According to rVV10, TiZrHf2Se8 (space group C2/m, no. 12) has a lowest zone-centre optic mode frequency (negative when imaginary) of -47.80 cm⁻¹.